## Ni3Rh2Cu [Fddd]
r2SCAN results
electrons per atom (filled shells, Ni 3d): 8.8
band centre from the Fermi level (filled shells, Ni 3d): -2.13 eV
electrons per atom (filled shells, Rh 4d): 8.4
band centre from the Fermi level (filled shells, Rh 4d): -3.01 eV
electrons per atom (filled shells, Cu 3d): 9.7
band centre from the Fermi level (filled shells, Cu 3d): -2.94 eV

## CaEuI4 [P2/m]
r2SCAN+rVV10 results
electrons per atom (filled shells, Eu 5d): 1.3
electrons per atom (filled shells, Eu 4f): 7.0
band centre from the valence band top (filled shells, Eu 4f): -0.09 eV
electrons per atom (filled shells, I 5p): 5.5
band centre from the valence band top (filled shells, I 5p): -3.81 eV